Computed values

- CoSi2 (space group I4/mcm, no. 140), at 1.5 GPa: PET-OMAD-S (machine-learned potential) lowest optical-branch frequency at the BZ center (negative for an imaginary mode) 177.1 cm-1
- C4CaY (space group Cmmm, no. 65), +1% uniaxial strain along [001]: PET-MAD-S 1.6 (machine-learned potential) lowest optical-branch frequency at the BZ center (negative for an imaginary mode) 98.63 cm-1
- Al4As5P3Sb4 (space group Cm, no. 8): MACE-MPA-0 (machine-learned potential) lowest optical-branch frequency at the BZ center (negative for an imaginary mode) 14.34 cm-1
- FeZr2 (space group Cmcm, no. 63): PBEsol lowest optical-branch frequency at the BZ center (negative for an imaginary mode) 79.39 cm-1
- As3In5P2 (space group R3m, no. 160): r²SCAN lowest optical-branch frequency at the BZ center (negative for an imaginary mode) 33.84 cm-1, κ_l,avg (300 K) 27.10 W/mK, phonon thermal conductivity perpendicular to the c-axis at 300 K 27.53 W/mK, c-axis phonon thermal conductivity κ_ph at T = 300 K 26.26 W/mK, orientation-averaged phonon thermal conductivity at 300 K for isotopically pure material 27.17 W/mK
- Bi3Nb4Rh4Sb (space group P-43m, no. 215): MACE-MPA-0 (machine-learned potential) lowest optical-branch frequency at the BZ center (negative for an imaginary mode) 75.57 cm-1
- N5Ti4 (space group I4/m, no. 87): GFN1-xTB (tight binding) lowest optical-branch frequency at the BZ center (negative for an imaginary mode) 94.40 cm-1
- HfO4Zr (space group Cmmm, no. 65), +1.5% biaxial strain in the (100) plane: PBEsol lowest optical-branch frequency at the BZ center (negative for an imaginary mode) 104.0 cm-1, κ_l,avg (300 K) 13.67 W/mK, orientation-averaged phonon thermal conductivity at 300 K for isotopically pure material 13.77 W/mK
- AuLaP2Zn (space group P3m1, no. 156): HSE06 lowest optical-branch frequency at the BZ center (negative for an imaginary mode) 57.35 cm-1
- CoCuPt (space group Imm2, no. 44): PET-OMat-S (machine-learned potential) lowest optical-branch frequency at the BZ center (negative for an imaginary mode) 132.0 cm-1
- 27R-SiC (space group R3m), -0.8% biaxial strain in the (0001) plane: r²SCAN lowest optical-branch frequency at the BZ center (negative for an imaginary mode) 103.3 cm-1, mean high-frequency relative permittivity 6.585, directionally averaged long-wavelength refractive index 2.566, birefringence (n_e − n_o) 0.059 [measured: unstrained SiC (hexagonal (synthetic moissanite), P63mc): size of the birefringence = 0.043 (single crystal, at 589 nm); unstrained SiC (phase not stated): electronic permittivity = 6.7 (table mostly at 300 K), refractive index = 2.67 (at 589 nm)]
- Mg2SCl2 (space group P-3m1): PET-OMAD-S+D3(BJ) (machine-learned potential) lowest optical-branch frequency at the BZ center (negative for an imaginary mode) 105.2 cm-1, κ_l,avg (300 K) 6.814 W/mK, phonon thermal conductivity perpendicular to the c-axis at 300 K 9.387 W/mK, c-axis phonon thermal conductivity κ_ph at T = 300 K 1.670 W/mK, orientation-averaged phonon thermal conductivity at 300 K for isotopically pure material 6.986 W/mK